DFT results

transition-state theory on HSE06-D3(BJ)//r2SCAN+rVV10 with a CCSD(T) cluster correction run on noncrystalline SiO2 surface with 4.1 OH per 100 Å², etch step (*O)3SiF + PF3(g) → (*O)2SiF2 + *OPF2 (PF3 breaking the Si-O back bond), cleavage of the 1.63 Å bond of the Si initially coordinated by F at 1.58 Å and O at 1.60, 1.61 and 1.63 Å, cell area 1.45 nm² (remark: r2SCAN+rVV10 missed its lab check on barriers; one patch of a glass that a learned potential made; one site of one small amorphous model; the reference surface relaxed to a lower form; the surface is metastable, as it has a lower form) finished: log10(r/s⁻¹) for barrier crossing per vacant site from the gas at 1 Torr and 25 °C = -32.2, log10(r/s⁻¹) for barrier crossing per vacant site from the gas at 1 Torr and 250 °C = -18.1, log10(r/s⁻¹) for barrier crossing per vacant site from the gas at 1 Torr and 600 °C = -10.5, log10 of the rate constant in s⁻¹ for passage from the adsorbed state through the TS at 25 °C = -27.9, log10 of the rate constant in s⁻¹ for passage from the adsorbed state through the TS at 250 °C = -11.3, log10 of the rate constant in s⁻¹ for passage from the adsorbed state through the TS at 600 °C = -2.4
transition-state theory on rev-vdW-DF2//r2SCAN+rVV10 run on Si(110) surface with all other surface sites capped by H, reaction Si3H8(g) → Si2H5* + SiH3* (dissociative adsorption) at two bonded surface atoms (bare Si and bare Si), in-plane supercell area 1.25 nm² (remark: r2SCAN+rVV10 missed its lab check on barriers; a lower path may exist) finished: log10(rate/s⁻¹) per free site from the gas at 1 Torr, 400 °C = 1.1, log10(rate/s⁻¹) per free site from the gas at 1 Torr, 600 °C = 1.0, log10(rate/s⁻¹) per free site from the gas at 1 Torr, 800 °C = 0.9, log10(rate/s⁻¹) per free site from the gas at 1 Torr, 1000 °C = 0.9, common logarithm of the rate constant in s⁻¹ for the adsorbed reactant to cross the barrier at 400 °C = 9.3, common logarithm of the rate constant in s⁻¹ for the adsorbed reactant to cross the barrier at 600 °C = 10.0